Calculated properties

According to DFT (PBEsol), ordered CdBiS2I0.5Br0.5 (No. 8) has an electron effective mass of 0.30 m_e. At the MEAM (force field) level, α-Ti (P63/mmc) (+1% biaxial strain in the (0001) plane) shows a lowest q = 0 optical phonon frequency ν_opt (minus sign if imaginary) of 173.2 1/cm. According to MACE-MPA-0 (machine-learned potential), CoCu (No. 187) has a formation energy per atom of 0.15 eV atom⁻¹. At the DFT-LDA level, CaTaNb2O6 (Amm2) shows a formation energy per atom of -2.65 eV atom⁻¹. According to WC, a sheet of SnSe2 has a formation energy per atom of -0.34 eV atom⁻¹. At the r2SCAN meta-GGA level, A15 Ti3Hg shows a lattice parameter a of 5.176 Å, a ρ_calc of 8.243 g/cm3 and a mean distance to the closest neighbouring atom of 2.664 Å. In the lab, it shows a = 5.189 Å (γ, Cr3Si type). At the PW91 level, PbGeSSe (No. 26) ((010) in-plane biaxial strain of -1.5%, no out-of-plane cell relaxation) shows an orientationally averaged effective hole mass (harmonic average) of 0.996 m_e. According to DFT (PBE), YMnAs2 (No. 129) has a formation energy per atom of -0.82 eV atom⁻¹.